{"compound": "CaB3O5F", "space_group": "P21", "method": "DFT-r2SCAN", "volume [Å³/atom]": 11.2}
{"compound": "Cs2Au3", "space_group": "Immm", "method": "r2SCAN+rVV10", "volume [Å³/atom]": 30.6}